Simulation summary

1. α-quartz SiO2, As at the Si position complexed with Al at the Si position, net magnetization 1 μB (q = -1), 0 μB (q = -2): DD-r2SCAN + one-dimensional multiphonon theory with HSE06 coupling (remark: one charge is never the lowest (negative U); the pair isn't bound at some charges; the repulsion is overstated; such values missed their lab check badly, and real capture can be far faster) electron capture cross-section σn at 300 K via direct multiphonon emission, defect charge q = -1 before capture 1.5e-20 cm²